DFT results

hexagonal Ta5Si3 [P63/mcm], +2% biaxial strain in the (0001) plane | DFT-PBEsol | density of states within about 0.4 eV of the Fermi level: 0.668 states/eV per atom
NbWMo2S8 [Pmm2], at 6 gigapascals | DFT-PBEsol (remark: doubtful) | density of states within about 0.4 eV of the Fermi level: 0.232 states/eV per atom
WReSe2Te2 [P3m1] | DFT (LDA) | density of states within about 0.4 eV of the Fermi level: 0.472 states/eV per atom | largest spin moment on one atom: 0.027 μB
La2Zn17 [R-3m] | DFT-PBE | density of states within about 0.4 eV of the Fermi level: 0.275 states/eV per atom
μ-Nb7Co6, +1% uniaxial deformation along [0001] | revPBE | density of states within about 0.4 eV of the Fermi level: 1.081 states/eV per atom
Ni4Bi3Sb [P-3m1], P-3m1 configuration, 50% heteroatomic pairs | WC | density of states within about 0.4 eV of the Fermi level: 0.600 states/eV per atom
SnSi2 [C2/m], +2% uniaxial deformation along [001] | SCAN | density of states within about 0.4 eV of the Fermi level: 0.144 states/eV per atom
CoAgGa [P3m1], collinear AFM, moments changing sign from one (0001) plane to the next | DFT-PBE | density of states within about 0.4 eV of the Fermi level: 0.878 states/eV per atom | largest spin moment on one atom: 1.205 μB | energy relative to the ferromagnetic start: 7.52 meV per Co atom